Within PET-OMAD-S (machine-learned potential), Hf3Si3N8 (R3) is found to have a formation energy of -1.3 eV per atom.